First-principles data

HSE12s gives InGaAs2 in Pmm2 a calculated largest spacing between adjacent energy levels near the Fermi level of 0.735 eV and a calculated ε(lowest unoccupied) − ε(highest occupied) of 0.735 eV. In experiments on Ga0.5In0.5As (alloy, F-43m), the band gap is 0.81 eV.
DSH gives gallium replacing aluminum (Ga$_\text{Al}$) in In$_2$AlN$_3$ in P6$_3$mc (1 in every 8 substituted) a calculated largest spacing between adjacent energy levels near the Fermi level of 1.768 eV and a calculated ε(lowest unoccupied) − ε(highest occupied) of 1.768 eV.
DD-RSH-CAM gives a neutral aluminum vacancy defect (Vac$_\text{Al}$) (site 2 of 2) in ZnAl$_2$SnN$_4$ in Pm (periodic cell with 32 atoms) a calculated largest spacing between adjacent energy levels near the Fermi level of 0.969 eV, a calculated ε(lowest unoccupied) − ε(highest occupied) of 0.594 eV, a total magnetization of the cell of 3 Bohr magnetons and a largest single-site spin moment (m$_{max}$) of 0.704 Bohr magnetons.
LDA gives tungsten replacing molybdenum (W$_\text{Mo}$) in cesium scandium molybdate (CsScMo$_2$O$_8$) in P$\bar{3}$m1 (1 in every 6 substituted) a calculated largest spacing between adjacent energy levels near the Fermi level of 3.664 eV and a calculated ε(lowest unoccupied) − ε(highest occupied) of 3.664 eV.
HSE06+D3(BJ) gives zinc telluride (ZnTe) in P$\bar{3}$m1 a calculated largest spacing between adjacent energy levels near the Fermi level of 1.751 eV and a calculated ε(lowest unoccupied) − ε(highest occupied) of 1.751 eV. Experiment gives ZnTe (sphalerite, F-43m) a band gap of 2.25 eV (at Γ).
PBE0-1/3 gives Mn$_2$CuAs$_2$O$_8$ in P$\bar{1}$ (remark: doubtful) a calculated largest spacing between adjacent energy levels near the Fermi level of 4.657 eV.
HSE06 gives a neutral tungsten vacancy defect (Vac$_\text{W}$) in LuWO$_4$Cl in P$\bar{1}$ (periodic cell with 28 atoms) (remark: doubtful) a calculated largest spacing between adjacent energy levels near the Fermi level of 2.881 eV, a calculated ε(lowest unoccupied) − ε(highest occupied) of 2.881 eV, a total magnetization of the cell of 0.000 Bohr magnetons and a largest single-site spin moment (m$_{max}$) of 0.572 Bohr magnetons.
r2SCANh gives Ca4Bi2O in I4/mmm a calculated largest spacing between adjacent energy levels near the Fermi level of 1.678 eV and a calculated ε(lowest unoccupied) − ε(highest occupied) of 1.678 eV.
HISS predicts that a neutral sodium vacancy defect (Vac$_\text{Na}$) in Na$_2$FeSe$_2$ in Ibam (periodic cell with 30 atoms) (remark: not the ground state; doubtful: the cells may differ in a second way, such as a distortion that only some of them made, so their differences needn't come from the stated change) has a calculated largest spacing between adjacent energy levels near the Fermi level of 2.013 eV and a calculated ε(lowest unoccupied) − ε(highest occupied) of 2.013 eV.
GW (G₀W₀@r2SCAN) gives Be substituting for Mg in Mg2HgZnSe4 in I-42m (1 in 8) a calculated largest spacing between adjacent energy levels near the Fermi level of 2.187 eV and a calculated ε(lowest unoccupied) − ε(highest occupied) of 2.187 eV.
r2SCAN predicts that a neutral sulfur vacancy defect (Vac$_\text{S}$) (site 1 of 5) in Cd$_4$Zn$_4$S$_5$Te$_3$ in P3m1 (periodic cell with 48 atoms) has a calculated largest spacing between adjacent energy levels near the Fermi level of 0.298 eV and a calculated ε(lowest unoccupied) − ε(highest occupied) of 0.298 eV.
HSE06 predicts that a neutral As vacancy (next to 1 B) in Al3B2As5 in Cm (30-atom cell) has a calculated largest spacing between adjacent energy levels near the Fermi level of 0.268 eV, a calculated ε(lowest unoccupied) − ε(highest occupied) of 0.268 eV, a total magnetization of the cell of 1 Bohr magnetons and a largest single-site spin moment (m$_{max}$) of 0.123 Bohr magnetons.
HSEsol gives Sc$_4$C$_3$ in I$\bar{4}$3d a calculated largest spacing between adjacent energy levels near the Fermi level of 1.000 eV and a calculated ε(lowest unoccupied) − ε(highest occupied) of 1.000 eV.
AM05 predicts that cobalt replacing zinc (Co$_\text{Zn}$) in chalcopyrite zinc silicon phosphide (1 in every 8 substituted) (remark: doubtful) has a calculated largest spacing between adjacent energy levels near the Fermi level of 0.354 eV. Measurements on undoped ZnSiP2 (chalcopyrite, I-42d) find a band gap of 2.1 eV.
HSE06 gives Ni substituting for Cu in chalcopyrite CuAlSe2 in I-42d (1 in 16) a calculated largest spacing between adjacent energy levels near the Fermi level of 2.221 eV, a calculated ε(lowest unoccupied) − ε(highest occupied) of 2.221 eV, a total magnetization of the cell of 1 Bohr magnetons and a largest single-site spin moment (m$_{max}$) of 0.948 Bohr magnetons. Experiment gives undoped CuAlSe2 (I-42d) a band gap of 2.6 eV.
PBEsol predicts that neutral interstitial rhenium (Re$_\text{i}$) in Rb$_2$ReBr$_6$ in Fm$\bar{3}$m (periodic cell with 36 atoms) (remark: not the ground state) has a calculated largest spacing between adjacent energy levels near the Fermi level of 0.260 eV and a calculated ε(lowest unoccupied) − ε(highest occupied) of 0.000 eV.